Calculated properties

Ti2Co2SnTe (space group No. 115) | r²SCAN+rVV10 | B0 153 GPa
Li3Ag4Fe2Cr3O16 (space group No. 8) | r²SCAN+U | B0 82 GPa
Rb2W3Mo3Te3Se3 (space group No. 174) | r2SCAN meta-GGA | B0 30 GPa
Zr3Nb2MoO (space group No. 227) | DFT (PBEsol) | B0 165 GPa
Co2Fe5S8 (space group No. 111) | r2SCAN meta-GGA | B0 50 GPa
RuBe2Si (space group No. 123) | DFT (PBEsol) | B0 184 GPa
Cu3ScGa2O6 (space group No. 164) | r²SCAN+U | B0 160 GPa
WCo2 (space group No. 139) | r2SCAN meta-GGA | B0 255 GPa
LiMgPtCd (space group No. 216) | r²SCAN+rVV10 | B0 91 GPa
RuBe4Si (space group No. 216) | r2SCAN meta-GGA | B0 198 GPa
WMn3B4 (space group No. 11) | r2SCAN meta-GGA | B0 251 GPa
OsGe2 (space group No. 12) | r2SCAN meta-GGA | B0 181 GPa